Computed values

Task: estimate the DFT (r2SCAN) result for cubic ScTiCo2 [No. 225].
Answer: magnetisation 0.21 T and spin polarisation at Fermi level 75 %